First-principles data

DFT (LDA) predicts that NbIrGa5 (#123) (using the ZrIrGa5 cell parameters) has a calculated band gap of 0.00 eV. HSE06+D3(BJ) gives C2H3AuClN (#11) (external pressure of 1.5 GPa) (remark: without LO-TO splitting) a highest-frequency Γ mode without LO–TO splitting of 3158 cm⁻¹. hybrid DFT (HSE06) gives Zn3HgSe2Te2 (#38) a calculated band gap of 1.25 eV. DFT-PBEsol predicts that CaLaCuSSe2 (#63) has a calculated lowest direct band-gap energy E_dir of 1.346 eV.